Q: What does RPBE//rev-vdW-DF2 give for the reaction BHOC(CH3)(CHC(CH3)(O))* → BOC(CH3)(CHC(CH3)(O))* + H* on Mo(321) (remark: not checked against measurements)?
A: The reaction energy (each species adsorbed separately) is -0.11 eV.

Q: What does HSE06-D3(BJ)//r²SCAN+rVV10 give for the reaction Mo(CO)6 → Mo(CO)5* + CO at a full inhibitor layer of (dimethylamino)dimethyl(octyl)silane (bound by SiMe2(nOct)(NMe2) + H* → SiC10H23* + C2H7N; 2.7 per nm²), less one molecule per cell, on amorphous Al2O3 with 7.2 OH per nm² (1.11 nm² cell) (remark: not checked against measurements; one patch of a glass that a learned potential made; the slab has a lower form)?
A: The reaction energy (from the separated reactants to the adsorbed products) is 0.57 eV.

Q: What does r²SCAN+rVV10//rev-vdW-DF2 give for the reaction Al(CH3)Cl2* → AlCl2* + CH3* on Rh(211) (remark: this method puts whole depositions too far uphill; the slab's lower magnetic state isn't used)?
A: The reaction energy (each species adsorbed separately) is -0.57 eV.

Q: What does r²SCAN+rVV10//rev-vdW-DF2 give for Al(N(CH3)2)3F* → Al(N(CH3)2)3* + F* on the Al/Ir-terminated IrAl(110) surface (remark: this method puts whole depositions too far uphill)?
A: The reaction energy (each species adsorbed separately) is 0.69 eV.

Task: estimate the rev-vdW-DF2 result for the elementary step CH3CH2OH* → CH2CH2OH* + H* over Ru(0001) in the presence of 1.3 adsorbed PhEt molecules per nm² (1.59 nm² cell, PhEt: ethylbenzene) (remark: not checked against measurements).
Answer: reaction energy (each species adsorbed separately) -0.10 eV

Task: estimate the optB88-vdW//r²SCAN+rVV10 result for the reaction [C2H3O2]* + Mo(NtBu)2(NMe2)2 → NMe2* + [C2H3O2]Mo(NtBu)2(NMe2) (Mo(NtBu)2(NMe2)2 = bis(tert-butylimido)bis(dimethylamido)molybdenum) at a full inhibitor layer of acetic acid (bound by AcOH + OH* → C2H3O2* + H2O; 3.4 per nm²) on amorphous SiO2 film surface with an areal OH density of 4.1/nm² (1.45 nm² cell) (remark: not checked against measurements; one patch of a glass that a learned potential made; the slab has a lower form).
Answer: reaction energy (from the separated reactants to the adsorbed products) -1.20 eV and reaction energy (from the separated reactants to the separated products) 0.15 eV

Q: What does RPBE//rev-vdW-DF2 give for the surface reaction SiI3N(CH3)2(a) → N(CH3)2(a) + SiI3(a) on ZrSi2(021) terminated by Si (cell with c < a < b) (remark: not checked against measurements)?
A: The reaction energy (each species adsorbed separately) is -1.05 eV.

Task: estimate the optB88-vdW//rev-vdW-DF2 result for the reaction Sc(Cp)* → Sc(cyclo[CCHCHCHCH])* + H* on Al/Sc-terminated Al3Sc(111) precovered with 13.8 Al per nm² (1.16 nm² cell) (remark: this method puts whole depositions too far uphill; the surface itself rearranges).
Answer: reaction energy (each species adsorbed separately) 0.37 eV

Q: What does rev-vdW-DF2 give for the conversion of HCl* + O* to OH* + Cl* over IrSi(011) with Si termination (b the shortest axis, c the longest) (remark: not checked against measurements)?
A: The reaction energy (each species adsorbed separately) is -2.46 eV.

Q: What does rev-vdW-DF2//r²SCAN+rVV10 give for the reaction [CHO2]* + Ru(tmm)(CO)3 → [CHO2]Ru(tmm)(CO)2* + CO (Ru(tmm)(CO)3 = tricarbonyl(trimethylenemethane)ruthenium) at a full inhibitor layer of HCOOH (bound by HCOOH + NH2* → CHO2* + NH3; 4.3 per nm²) on amorphous Si3N4 with 4.3 NH2 and 4.3 NH per nm² (1.16 nm² cell) (remark: not checked against measurements; its edge-sharing tetrahedra may be unusually reactive; one patch of a glass that a learned potential made; the slab has a lower form)?
A: The reaction energy (from the separated reactants to the adsorbed products) is 0.79 eV and the reaction energy (from the separated reactants to the separated products) is 1.00 eV.

Task: estimate the r²SCAN+rVV10//rev-vdW-DF2 result for SiCl3CH2CHCH2* -> SiCl2CH2CHCH2* + Cl* on RhSi(011) with the MnP structure, Si-terminated, in the b < a < c setting (remark: not checked against measurements).
Answer: reaction energy (each species adsorbed separately) -1.42 eV

Task: estimate the r²SCAN+rVV10//rev-vdW-DF2 result for the reaction RuH2(PF3)* → RuH2* + PF3* on Ru/Si-terminated CsCl-type RuSi(110) (remark: this method puts whole depositions too far uphill).
Answer: reaction energy (each species adsorbed separately) 0.20 eV

Q: What does optB88-vdW//rev-vdW-DF2 give for the reaction Ni(CH3CH(CH3)NC(CH2)NCH(CH3)CH3)(iPr-amd)* → Ni(iPr-amd)* + CH3CH(CH3)NC(CH2)NCH(CH3)CH3* on Ni/Si-terminated NiSi(111) (iPr-amd: N,N'-diisopropylacetamidinate) (remark: this method puts whole depositions too far uphill)?
A: The reaction energy (each species adsorbed separately) is -1.24 eV.

Task: estimate the optB88-vdW//rev-vdW-DF2 result for the dissociation of SiI3OCH(CH2N(CH3)2)(CH3)* into SiI2OCH(CH2N(CH3)2)(CH3)* and I* on Si-terminated NiSi2(111) (remark: not checked against measurements).
Answer: reaction energy (each species adsorbed separately) -1.19 eV

Task: estimate the r²SCAN+rVV10//rev-vdW-DF2 result for the reaction Si3H8* + Cl* → SiH3SiH2SiH2* + HCl* on Mo/Si-terminated tetragonal MoSi2(110) (remark: not checked against measurements; an adsorbate has partly split; a bond is so stretched that an adsorbate may be little more than its pieces).
Answer: reaction energy (each species adsorbed separately) 0.99 eV

Task: estimate the optB88-vdW//rev-vdW-DF2 result for the reaction CH3C(O)NCH2* + O* → CH3C(O)NCH* + OH* on Ir(111) (remark: not checked against measurements).
Answer: reaction energy (each species adsorbed separately) 0.53 eV